Within HISS, F_O in amorphous Ga-Zn oxide (Ga:Zn = 5:1) (at an O site with original Ga–O bond lengths of 1.87, 1.93 and 1.95 Å, E_F at the CBM, referenced to ½F2 and ½O2) (remark: a learned potential made the glass; not checked against measurements; one site in one model; includes a lasting rearrangement of the glass) is found to have a formation energy in charge state +1 of 0.42 eV.
Within optB88-vdW//rev-vdW-DF2, CH2C(CH2)NH on the Ni/Si-terminated NiSi(010) surface (b < a < c setting) (remark: the same calculation in rev-vdW-DF2 missed its lab check) is found to have a formation energy E_f with respect to gaseous CH4, NH3 and H2 of 1.65 eV.
Within rev-vdW-DF2, CH2CHCC/Mo(110) (remark: this method missed its lab check) is found to have a ΔE_f [CH4(g)/H2(g) reference] of 2.70 eV.
CH3CH adsorbed on Si-terminated NiSi2(111) was studied in r2SCAN+rVV10//rev-vdW-DF2 (remark: the same calculation in rev-vdW-DF2 missed its lab check), where its ΔE_f [CH4(g)/H2(g) reference] equals 1.83 eV.
interstitial O in amorphous In-Ga-O with an In/Ga atomic ratio of 1/1 (at a site where it rests at charge 0 as a peroxide ion, with O bonded to Ga at 1.92 Å, In at 2.27 Å, and O bonded to Ga at 1.91 Å, Ga at 2.05 Å, Fermi level at the conduction band minimum, against ½O2) was studied in DFT-HSE06 (remark: a learned potential made the glass; not checked against measurements, and a related check on crystals missed; one site in one model), where its formation energy in charge state 0 equals 0.88 eV and its formation energy in charge state -2 equals -0.43 eV.
Within rev-vdW-DF2, cyclo[C(CHCH2)CHCHCHCH]* on Al/Co-terminated CoAl(110) (remark: this method missed its lab check) is found to have a ΔE_f [CH4(g)/H2(g) reference] of 6.03 eV.
Within rev-vdW-DF2, SiF2N(CH3)2 adsorbed on the Co/Si-terminated CoSi2(110) surface (remark: this method missed its lab check) is found to have a formation energy with respect to gaseous CH4, NH3, SiH4, HF and H2 of -2.53 eV.
BHCl/Ru(0001) was studied in optB88-vdW//rev-vdW-DF2 (remark: the same calculation in rev-vdW-DF2 missed its lab check), where its formation energy E_f with respect to gaseous BH3, HCl and H2 equals -2.80 eV.